Calculated properties

Calculations on a N interstitial adjacent to a H interstitial (N(i)–H(i)) in monoclinic hafnia (space group P21/c) (μ_tot(q = -1) = 1 μB, μ_tot(q = -2) = 0 μB, q = -2 in a metastable atomic configuration) with DD-r2SCAN (remark: one charge is never the lowest (negative U); the same atoms are lower as another defect; the host also self-traps holes; such values missed their lab check) yield an emission width at 0 K (hole capture at charge -2) of 0.55 eV.